Task: estimate the r²SCAN result for Ga replacing Sn neighboring H at an interstitial site in rutile SnO2 (charge 0, Cs symmetry, local vibrational mode: the 2nd highest of 4, a bend or wag of H across its bond to O).
Answer: harmonic vibrational wavenumber 1066 cm⁻¹

Task: estimate the RPBE on rescaled r2SCAN geometries result for a free-standing [2-1-10] NW (diameter 1.07 nm) of TaSi2 in P6222 (modeled as a periodic Ta10Si20 cell of 30 atoms) (remark: partly reconstructed from the ideal cut; functionals differ widely on its moments).
Answer: maximum atomic magnetic moment 0.16 μB, minimum local magnetic moment (negative if antiparallel to the largest) 0.00 μB and net magnetic moment per 30-atom cell (sum of atomic moments) 0.41 μB

Q: What does RPBE on rescaled r2SCAN geometries give for one carbon atom captured by a single vacancy in Ag in Fm-3m (C coordinated by 6 Ag, vacancy formation energy included, C referenced to diamond) (remark: not checked against measurements; a site further from the vacancy may bind it more)?
A: The energy of solution ΔE_sol (ZPE not included) is 4.54 eV.

Q: What does HSE06 give for B replacing Si neighboring C replacing Si in β-Si3N4 (M_tot = 1 μ_B at q = -2, M_tot = 0 μ_B at q = -3) (remark: the pair isn't bound at some charges; one vibration describes it poorly; such barriers missed their lab check, and real ones can be far lower)?
A: The classical activation energy for electron capture at charge -2, from the CC diagram is 0.52 eV, the Marcus barrier for electron capture in charge state -2 is 0.17 eV and the Marcus barrier for hole capture in charge state -3 is 0.73 eV.

Q: What does r²SCAN give for the recoil ejection of N from the surface of bare TiN(111), ending in Ti (kick along the outward normal to the N atom, which has 6 N-Ti bonds to the surface and lies 1.14 Å below the highest atom, 0.93 nm² cell at 0 K) (remark: not checked against measurements; r2SCAN probably overstates the slab's magnetism)?
A: The unrelaxed removal energy of neutral N (all atoms fixed) is 8.67 eV.

Q: What does PBEsol on r2SCAN geometries give for one Tl interstitial in porous carbon-doped oxide (SiCOH) with a methyl-to-Si ratio of 2/3 (charge q = +1, E_F − E_VBM = E_g/2, mean of the per-cell minimum-energy sites) (remark: not checked against measurements; the glass is a bond-switching model)?
A: The solution energy referenced to bulk Tl is 0.65 eV and the dissolution energy with respect to a free Tl atom is -1.73 eV.

Task: estimate the rev-vdW-DF2 result for ε-TaN(10-11), N termination, with O in a subsurface interstitial site (8 O adatoms per cell (9.5 nm⁻²), the most weakly bound one moved to its preferred subsurface site no deeper than 2.15 Å while the rest remain adsorbed) (remark: the layer reconstructs the surface, and other reconstructions may be lower; a whole plane shifted sideways, so it may depend on the slab's size).
Answer: greatest distance moved by a host atom under the combined influence of the cell's O atoms 1.18 Å and substrate distortion energy E_dist per cell from all oxygen atoms combined 12.90 eV

Q: What does RPBE//rev-vdW-DF2 give for the reaction HCOOH* → HCO* + OH* on Mo(321) precovered with 10.8 F per nm² (1.11 nm² cell) (remark: the layer rearranges into a higher form than its reference, and a lower one may exist)?
A: The reverse activation barrier from the separately adsorbed products is 1.45 eV.

Task: estimate the dielectric-dependent r2SCAN hybrid on r2SCAN geometries result for Be interstitial at the c-screw threading dislocation of GaN in P63mc (b = [0001], u = [0001], lowest-energy core of those found, linear defect density 1/(10.4 Å)) (remark: the same calculation in r2SCAN missed its lab check in Si).
Answer: defect–dislocation binding energy at midgap E_F, q = 0 at the core and q = +2 in the bulk, positive for attraction 3.06 eV

Task: estimate the HSE06 on r2SCAN geometries result for an O atom (bonded to 2 In and 2 Ga at 1.89 to 2.22 Å) in amorphous In-Ga oxide (In:Ga = 1:1) (defect-free, quenched sample 7) (remark: such values missed their lab check; a learned potential made the glass).
Answer: ¹⁷O quadrupole coupling C_Q (eQV_zz/h) -1.82 MHz

Task: estimate the r²SCAN result for an extra Mg atom in amorphous SiOₓ with x = 1.75 (defect charge +1, energetically preferred site of each cell, arithmetic mean over cells) (remark: the glass is a bond-switching model).
Answer: total spin moment M_tot 1 μB

Q: What does HSE06 + transition-state theory with r2SCAN prefactors give for interstitial H in amorphous In-Ga-Zn oxide (In:Ga:Zn = 1:1:4) (156-atom sample no. 1) (remark: a learned potential made the glass; the activation energy is too high, to judge by measurements)?
A: The log10 D (cm²/s) at 100 °C, q = +1 is -15.4, the log10 D (cm²/s) at 200 °C, q = +1 is -12.5 and the log10 D (cm²/s) at 300 °C, q = +1 is -10.5.

Q: What does transition-state theory on r2SCAN+rVV10 give for an isolated Co adatom on Ta(110) with 25% Pd in the top layer (remark: not checked against measurements; a lower route may have been missed; functionals disagree on its spin; the added element's arrangement is assumed; the prefactor is assumed, and may be tenfold off)?
A: The exchange rate per path with a surface atom at 25 °C is 0.00010 s⁻¹, the exchange rate per path with a surface atom at 100 °C is 0.21 s⁻¹, the exchange rate per path with a surface atom at 250 °C is 1300 s⁻¹ and the exchange rate per path with a surface atom at 400 °C is 170000 s⁻¹.

Task: estimate the DD-PBE0 on HSE06 geometries result for F on O's site next to Zr on Hf's site in monoclinic HfO2 in P21/c (charge 0, spin 1/2, on the O site with 3 Hf at a mean 2.08 Å, about C1 symmetry, nucleus: Hf with 7 O at 2.05 to 2.28 Å, 3.57 Å from the atom with the most spin) (remark: hardly checked against measurements for such a metal; the isotropic part lacks core polarization).
Answer: A_iso(¹⁷⁷Hf) 8.64 MHz and ¹⁷⁷Hf dipolar HFC A_dip (A∥ = A_iso + 2A_dip) 0.33 MHz

Q: What does rev-vdW-DF2 give for the IrF6/IrAl(110) adsorption system (Al/Ir-terminated, 3.9 Al/nm² preadsorbed) (supercell area of 1.02 nm²) (remark: this method missed its lab check on clean surfaces; an adsorbed state may be short-lived; it may split as it lands)?
A: The ΔE_ads (negative for stable adsorption) is -7.78 eV.

Q: What does r2SCAN+rVV10 give for yttrium and molybdenum co-doped HfO2, monoclinic P21/c polymorph, 6.25% and 3.12% of cation sites respectively (relaxed lattice parameters and positions (zero stress), one Hf29Y2MoO64 SQS, no configurational averaging) (remark: not checked against measurements)?
A: The shortest axis of the pseudocubic unit cell is 5.102 Å, the middle pseudocubic lattice parameter is 5.198 Å and the long-axis lattice parameter of the pseudocubic cell is 5.269 Å.